DFT results

| Compound | Symmetry | Method | Arithmetic mean of the Voigt and Reuss shear moduli [GPa] | Hill Young's modulus EH [GPa] | Maximum phonon frequency at Γ (simulation cell) [cm^-1] | ΔE relative to the P3m1 configuration [meV atom⁻¹] | Poisson's ratio (Hill) | Polycrystalline longitudinal sound velocity [km s⁻¹] |
|---|---|---|---|---|---|---|---|---|
| trigonal ordered Sc0.5In0.5N | P-3m1 | PET-MAD-S 1.6 (machine-learned potential) | 126.9 | 313.0 | 633.3 | -3.009 | 0.233 | 7.461 |